formula	symmetry	case	functional	remark	CBM depth below vacuum [eV]	measured
(100)-oriented CsKS surface	No. 129	7.6 Å thin film	HSE06	-	1.12	-
(010)-oriented MgZn3SSe3 surface	No. 8	8.0 Å thin film	r2SCAN+D4	-	3.32	-
TlSe-type KInS2	I4/mcm	(101) surface, 12.6 Å film	LDA	-	2.82	-
(001)-oriented KTlCl4 surface	No. 88	3.8 Å thin film	PBEsol	-	4.64	-
(100)-oriented Cu2ZnO3 surface	No. 59	7.8 Å thin film	r2SCAN+rVV10	-	4.57	-
(100)-oriented CaAl2Te4 surface	No. 125	4.0 Å thin film	r2SCAN	-	3.29	-
(100)-oriented Ga5As4Sb surface	No. 82	18.2 Å thin film	sX-LDA	-	3.74	-
(100)-oriented BaAg2SiS2Te2 surface	No. 5	10.7 Å thin film	r2SCAN	-	3.60	-
(11-20)-oriented Cd5S2Se3 surface	No. 160	4.2 Å thin film	HSE06	-	3.52	-
CuGeSiP3	-	(010) film, about 8 Å thick (on the ordered crystal's own axes)	vdW-DF3-opt1	-	5.27	-
BiTe2Br4	No. 2	nanosheet, 2L	LDA	-	5.63	-
(010)-oriented BaAuBiSe3 surface	No. 11	6.4 Å thin film	PBEsol	doubtful: the cells may differ in a second way, such as a distortion that only some of them made, so their differences needn't come from the stated change	3.54	-
(001)-oriented LaScO3 surface	No. 11	19.2 Å thin film	r2SCAN+rVV10	-	1.65	-
Hf3Zr2Se10	-	nanosheet	PBEsol	-	5.13	-
MgPb3S2Se2	R-3m	(10-10) surface, 3.6 Å film	PBEsol	-	4.27	-
(0001)-oriented corundum-type In2O3 surface	-	9.7 Å thin film	PBEsol+D3(BJ)	-	4.81	In2O3 (Ia-3): electron affinity = 4.5 eV
Hf3S2Se2Te2	No. 5	nanosheet, 1-layer	mBEEF	-	5.11	-
In3Ga2As3Sb2	Imm2	(010) surface, 8.7 Å film	r2SCAN+D3(BJ)	-	4.08	-
(110)-oriented BaGeAs2 surface	No. 122	10.5 Å thin film	LDA	-	3.33	-
(001)-oriented SiGe surface	No. 12	H-capped slab of thickness 20.1 Å	optB88-vdW	doubtful: the cell's symmetry or starting geometry may have kept it from a lower structure	3.81	-
(010)-oriented TaO2 surface	No. 14	9.6 Å thin film	vdW-DF2	-	4.55	-
HgGeSe	Pmn21	(110) surface, 16.6 Å film	r2SCAN	-	4.48	-
Bi2S2Te	R-3m	sheet, 3 layers	r2SCAN+rVV10	-	4.93	-
(100)-oriented Ga4AlN3P2 surface	No. 5	15.4 Å thin film	vdW-DF3-opt2	-	5.04	-